Computed values

According to DFT (r2SCAN), scandium replacing silicon adjacent to oxygen replacing carbon in 4H-SiC (4H, q = -1, C site (4 × Si at 1.88–1.90 Å) + Si site (4 × C at 1.88–1.89 Å)) (remark: such values missed their lab check; the frozen core may make Si's shifts 10 to 20% too large) has an initial-state E$_{B}$(defective) − E$_{B}$(pristine) for Si 2p, averaged over 2 atoms 2.2 Å from the defect center of 0.33 eV, an initial-state shift in Si 2p core-electron binding energy (ΔCEBE) from its perfect-crystal value, for a single atom 2.5 Å from the defect center of -1.47 eV, a silicon 2p initial-state chemical shift in binding energy, referenced to the perfect lattice and averaged over the 2 atoms in the lower-valued of 2 distinct sets lying 3.6 Å from the centre of the defect of -0.54 eV, a Si 2p BE shift vs. defect-free bulk in the initial-state approximation (single atom 3.6 Å from the defect centre, higher-valued of 2 environments at this distance) of -0.19 eV and an initial-state shift in Si 2p core-electron binding energy (ΔCEBE) from its perfect-crystal value, for a single atom 4.2 Å from the defect center of -0.50 eV.